DFT results

Task: estimate the HSE06 + one-dimensional multiphonon theory result for the complex formed by a N vacancy defect and Ca at the Al position in AlN (total magnetic moment 1 μB for q = +1 and 0 μB for q = 0) (remark: such values missed their lab check badly, and real capture can be far faster).
Answer: direct multiphonon capture cross-section at 300 K (hole capture at charge 0) 4.9e-16 cm², direct multiphonon capture cross-section at 150 K (hole capture at charge 0) 4.7e-16 cm², direct multiphonon capture cross-section at 450 K (hole capture at charge 0) 5.7e-16 cm², direct multiphonon capture coefficient at 300 K (hole capture at charge 0) 4.6e-09 cm³/s and activation energy of the capture cross-section near 300 K (hole capture at charge 0) 0.01 eV

Task: estimate the DD-r2SCAN + one-dimensional multiphonon theory with HSE06 coupling result for Os at the Zn position in ZnO (total magnetic moment 1 μB for q = +3 and 0 μB for q = +2) (remark: from an extrapolated curve; other routes probably dominate; the repulsion is overstated; such values missed their lab check badly, and real capture can be far faster).
Answer: direct multiphonon capture cross-section at 300 K (hole capture at charge +2) 3.4e-23 cm²